Nb$_{0.222}$Cr$_{0.778}$Si$_2$ in P6$_2$22, hexagonal, statistically disordered mixed crystal / r²SCAN / average Nb–Si bond length 2.59 angstrom / average Cr–Si bond length 2.54 angstrom
Zn$_{0.375}$Mg$_{0.625}$GeAs$_2$ in I$\bar{4}$2d, tetragonal, statistically disordered mixed crystal / r²SCAN / average Zn–As bond length 2.48 angstrom / average Mg–As bond length 2.59 angstrom
SrGa$_2$Al$_2$O$_7$ in C2/c, monoclinic, statistically disordered mixed crystal / r²SCAN / average Ga–O bond length 1.84 angstrom / average Al–O bond length 1.77 angstrom
(Bi$_{0.875}$V$_{0.125}$)$_2$Te$_3$ in R$\bar{3}$m, rhombohedral, statistically disordered mixed crystal / r²SCAN+rVV10 / average Bi–Te bond length 3.15 angstrom / average V–Te bond length 2.85 angstrom
V$_{0.375}$Ge$_{0.625}$O$_2$ in P4$_2$/mnm, tetragonal, statistically disordered mixed crystal / r²SCAN+U / average V–O bond length 1.92 angstrom / average Ge–O bond length 1.89 angstrom
Al$_{0.969}$B$_{0.031}$P in F$\bar{4}$3m, cubic, statistically disordered mixed crystal / r²SCAN / average Al–P bond length 2.37 angstrom / average B–P bond length 2.07 angstrom
Cu$_2$Ti$_{0.75}$La$_{0.25}$In in Fm$\bar{3}$m, cubic, statistically disordered mixed crystal / r²SCAN / average Cu–Ti bond length 2.71 angstrom / average Cu–La bond length 2.92 angstrom
BaSi$_{0.375}$Ge$_{0.625}$O$_3$ in P2$_1$2$_1$2$_1$, orthorhombic, statistically disordered mixed crystal / r²SCAN / average Si–O bond length 1.64 angstrom / average Ge–O bond length 1.76 angstrom